{"compound": "Pb3S2Se", "space_group": "C2/c", "system": "-1.6% biaxial strain in the (001) plane", "method": "PET-OMat-S (machine-learned potential)", "E_strained − E_unstrained [meV atom⁻¹]": 2.810, "half-trace of the in-plane stress tensor (compression negative) [GPa]": -1.018}
{"compound": "NiAs-type NbS", "system": "uniaxial [1-100] strain of -2%", "method": "MACE-MPA-0 (machine-learned potential)", "E_strained − E_unstrained [meV atom⁻¹]": 3.012, "stress along the uniaxial loading direction (positive for tension) [GPa]": -3.169}
{"compound": "RhRb3H6", "space_group": "Fm-3m", "system": "uniaxial [110] strain of -0.8%", "method": "MACE-MPA-0 (machine-learned potential)", "E_strained − E_unstrained [meV atom⁻¹]": 0.102, "stress along the uniaxial loading direction (positive for tension) [GPa]": -0.258}
{"compound": "Ga5Al2SbAs6", "space_group": "R3m", "system": "+3% uniaxial strain along [11-20]", "method": "GFN1-xTB (tight binding)", "E_strained − E_unstrained [meV atom⁻¹]": 4.330, "stress along the uniaxial loading direction (positive for tension) [GPa]": 1.936}
{"compound": "Bi4Se3O4", "space_group": "Amm2", "system": "ε_biax = -3.6% in the (010) plane, all other strains zero", "method": "SevenNet-0 (machine-learned potential)", "E_strained − E_unstrained [meV atom⁻¹]": 24.69, "half-trace of the in-plane stress tensor (compression negative) [GPa]": -5.776}
{"compound": "BeHgZnS3", "space_group": "Imm2", "system": "+1.5% biaxial strain in the (100) plane", "method": "PBEsol", "E_strained − E_unstrained [meV atom⁻¹]": 3.772, "half-trace of the in-plane stress tensor (compression negative) [GPa]": 2.092}
{"compound": "Zr2Te3SeCl4", "space_group": "Cm", "system": "shear strain of +3% between the [100] and [010] directions", "method": "BEEF-vdW", "E_strained − E_unstrained [meV atom⁻¹]": 1.827, "shear component of the stress tensor [GPa]": 0.639}
{"compound": "MoW3S2Se6", "space_group": "P3m1", "system": "ε_biax = +1.5% in the (0001) plane", "method": "r2SCAN+D3(BJ)", "E_strained − E_unstrained [meV atom⁻¹]": 6.887, "half-trace of the in-plane stress tensor (compression negative) [GPa]": 3.624}
{"compound": "10H-SiC", "space_group": "P3m1", "system": "uniaxial [0001] strain of +1%", "method": "PBEsol", "E_strained − E_unstrained [meV atom⁻¹]": 1.700, "stress along the uniaxial loading direction (positive for tension) [GPa]": 5.246}
{"compound": "fcc Al", "system": "uniaxial [111] strain of -1.2%", "method": "MEAM (force field)", "E_strained − E_unstrained [meV atom⁻¹]": 0.626, "stress along the uniaxial loading direction (positive for tension) [GPa]": -1.009}
{"compound": "TlCs3F4", "space_group": "R3m", "system": "ε_biax = -2% in the (0001) plane", "method": "PET-MAD-S 1.6 (machine-learned potential)", "E_strained − E_unstrained [meV atom⁻¹]": 2.234, "half-trace of the in-plane stress tensor (compression negative) [GPa]": -0.676}
{"compound": "α-Li2O", "system": "+2.4% [110] uniaxial strain, lateral dimensions fixed", "method": "LDA", "E_strained − E_unstrained [meV atom⁻¹]": 2.111, "stress along the uniaxial loading direction (positive for tension) [GPa]": 4.366}
{"compound": "Zn3Be3S5Se", "space_group": "P3m1", "system": "ε_biax = -2% in the (0001) plane", "method": "PET-MAD-S 1.6 (machine-learned potential)", "E_strained − E_unstrained [meV atom⁻¹]": 7.741, "half-trace of the in-plane stress tensor (compression negative) [GPa]": -3.651}
{"compound": "baddeleyite TiO2", "system": "shear strain of +4.5% between the [100] and [010] directions", "method": "r2SCAN+D3(BJ)", "E_strained − E_unstrained [meV atom⁻¹]": 8.069, "shear component of the stress tensor [GPa]": 5.955}
{"compound": "rock-salt CdO", "system": "ε_biax = -1.6% in the (001) plane", "method": "r2SCAN", "E_strained − E_unstrained [meV atom⁻¹]": 4.939, "half-trace of the in-plane stress tensor (compression negative) [GPa]": -3.959, "N(E) within ~0.2 eV of EF [states/eV per atom]": 0.038}
{"compound": "MoSi2-type AlAu2", "system": "ε_biax = +2% in the (110) plane", "method": "PET-OMAD-S (machine-learned potential)", "E_strained − E_unstrained [meV atom⁻¹]": 4.966, "half-trace of the in-plane stress tensor (compression negative) [GPa]": 2.373}
{"compound": "LiTlCl2", "space_group": "Cmcm", "system": "-3% biaxial strain in the (010) plane", "method": "CHGNet 0.3.0 (machine-learned potential)", "E_strained − E_unstrained [meV atom⁻¹]": 2.589, "half-trace of the in-plane stress tensor (compression negative) [GPa]": -0.508}
{"compound": "Pt4MoW", "space_group": "P4/mmm", "system": "uniaxial [001] strain of +2.4%", "method": "LDA", "remark": "doubtful", "E_strained − E_unstrained [meV atom⁻¹]": 8.575}
{"compound": "As4Se3", "space_group": "R-3m", "system": "uniaxial [1-100] strain of -0.75%", "method": "BEEF-vdW", "E_strained − E_unstrained [meV atom⁻¹]": 0.312, "stress along the uniaxial loading direction (positive for tension) [GPa]": -0.551}
{"compound": "Al4SiC4", "space_group": "P63mc", "system": "uniaxial [11-20] strain of +0.75%", "method": "r2SCAN+D3(BJ)-ATM", "E_strained − E_unstrained [meV atom⁻¹]": 0.662, "stress along the uniaxial loading direction (positive for tension) [GPa]": 2.535}
{"compound": "zinc-blende SiGe", "system": "ε_biax = +3.6% in the (111) plane", "method": "Tersoff (force field)", "E_strained − E_unstrained [meV atom⁻¹]": 32.35, "half-trace of the in-plane stress tensor (compression negative) [GPa]": 6.386}
{"compound": "BeGeN2", "space_group": "I-42d", "system": "+0.8% biaxial strain in the (001) plane", "method": "PBEsol", "E_strained − E_unstrained [meV atom⁻¹]": 1.138, "half-trace of the in-plane stress tensor (compression negative) [GPa]": 2.684}
{"compound": "ottemannite (Sn2S3)", "space_group": "Pnma", "system": "uniaxial [010] strain of +1%", "method": "PBEsol", "E_strained − E_unstrained [meV atom⁻¹]": 0.504, "stress along the uniaxial loading direction (positive for tension) [GPa]": 0.704}
{"compound": "Ba4SiGeS4Se4", "space_group": "Pm", "system": "+1.5% [010] uniaxial strain, lateral dimensions fixed", "method": "PBEsol", "E_strained − E_unstrained [meV atom⁻¹]": 1.227, "stress along the uniaxial loading direction (positive for tension) [GPa]": 0.910}
{"compound": "InTaS2", "space_group": "P-6m2", "system": "uniaxial [0001] strain of +2.4%", "method": "PBEsol", "remark": "doubtful", "E_strained − E_unstrained [meV atom⁻¹]": 5.019}
{"compound": "Mo2YLaN6", "space_group": "Pm", "system": "uniaxial [001] strain of +1.2%", "method": "PBEsol", "E_strained − E_unstrained [meV atom⁻¹]": 0.745, "stress along the uniaxial loading direction (positive for tension) [GPa]": 1.249}
{"compound": "LT-PtTiGe", "system": "+2% [001] uniaxial strain, lateral dimensions fixed", "method": "PBEsol", "E_strained − E_unstrained [meV atom⁻¹]": 4.142, "stress along the uniaxial loading direction (positive for tension) [GPa]": 4.257}
{"compound": "pseudocubic Si3P4", "space_group": "P-43m", "system": "ε_biax = +1.5% in the (110) plane, all other strains zero", "method": "MACE-MPA-0+D3(BJ) (machine-learned potential)", "E_strained − E_unstrained [meV atom⁻¹]": 5.132, "half-trace of the in-plane stress tensor (compression negative) [GPa]": 2.870}
{"compound": "HfCdCu2Se2Te2", "space_group": "Fmm2", "system": "ε_biax = +0.5% in the (001) plane", "method": "r2SCAN", "E_strained − E_unstrained [meV atom⁻¹]": 0.231, "half-trace of the in-plane stress tensor (compression negative) [GPa]": 0.273}
{"compound": "MgZnS2", "space_group": "P-4m2", "system": "+2% biaxial strain in the (001) plane", "method": "PBEsol", "E_strained − E_unstrained [meV atom⁻¹]": 3.124, "half-trace of the in-plane stress tensor (compression negative) [GPa]": 1.295}
{"compound": "orthorhombic perovskite NbKO3", "system": "ε_biax = -0.8% in the (010) plane", "method": "r2SCAN", "E_strained − E_unstrained [meV atom⁻¹]": 1.794, "half-trace of the in-plane stress tensor (compression negative) [GPa]": -2.819}
{"compound": "Li2KCs3P2", "space_group": "Pm", "system": "shear strain of +1.12% between the [001] and [010] directions", "method": "PBEsol", "E_strained − E_unstrained [meV atom⁻¹]": 0.108, "shear component of the stress tensor [GPa]": 0.096}